Computed values

Compound	Symmetry	Case	Functional	Remark	Result
FrBiSe2	R-3m	-	HSE06	-	calculated direct band gap 1.94 eV; calculated E_gap with SO coupling 1.05 eV; calculated minimum vertical band gap in the presence of SOC 1.34 eV
La2Pd3AlSn4	No. 115	-	r2SCAN	-	density of states at the Fermi level with spin-orbit coupling 0.36 per eV per atom
Sc3Co2Ge4	No. 12	-	r2SCAN	-	first-neighbor distance r(Co–Ge) 2.30 angstrom; first-neighbor distance r(Sc–Co) 2.71 angstrom; first-neighbor distance r(Sc–Ge) 2.81 angstrom
LiCmMo2O8	I-4	-	r²SCAN shifted to the HSE06 gap	-	ordinary refractive index at 589 nm 2.20; n_c(589 nm) 2.12
BaSrAgZn	No. 38	-	r2SCAN	-	ε″ (interband, 0.5 eV) 67; ε″ (interband, 0.75 eV) 52; ε″ (interband, 1 eV) 32; ε″ (interband, 1.25 eV) 22; ε″ (interband, 1.5 eV) 14; ε″ (interband, 2 eV) 6.8
RbK3ZnSb2	No. 194	121Sb Mössbauer spectrum	r²SCAN+rVV10	-	Sb IS vs. InSb 0.79 mm/s; e²qQ for Sb -4.30 mm/s; main component V_zz of the EFG tensor at Sb 9.81 ×10²¹ V/m²; antimony electric field gradient (EFG) asymmetry parameter 0.00
Ba3SrSb2O9	No. 2	-	r2SCAN	-	average Bader charge of Ba 1.62 e; average Bader charge of Sr 1.61 e; average Bader charge of Sb 2.97 e; average Bader charge of O -1.38 e
Tl3PrPm2Te6	No. 12	-	r²SCAN+rVV10	4f levels left out	calculated electronic band gap 0.71 eV
YNb2Fe9	R-3m	-	r2SCAN	-	ω_p 2.60 eV; RMS Fermi velocity 2.49 ×10⁵ m/s; ρλ 19.8 ×10⁻¹⁶ Ω m²; ħω_p,min 2.06 eV; maximum plasma frequency 2.83 eV; resistivity–mean free path product along the best axis 16.8 ×10⁻¹⁶ Ω m²
RuIrGa2	No. 123	-	r2SCAN	-	number of 4d electrons per ruthenium atom in filled states 7.5; occupied Ru 4d band center relative to the Fermi level -2.06 eV; number of 5d electrons per iridium atom in filled states 8.1; occupied Ir 5d band center relative to the Fermi level -3.00 eV; number of 4s electrons per gallium atom in filled states 0.9; occupied Ga 4s band center relative to the Fermi level -7.87 eV
Nb10Mo	No. 12	-	r2SCAN	-	Nb 4d partial density of states at the Fermi level per eV per Nb atom 1.08; Mo 4d partial density of states at the Fermi level per eV per Mo atom 0.75
Nb2Mn3Pt4	No. 12	-	r2SCAN	-	mean Bader basin volume V_Bader of Nb 13.4 Å^3; mean Bader basin volume V_Bader of Mn 11.3 Å^3; mean Bader basin volume V_Bader of Pt 19.4 Å^3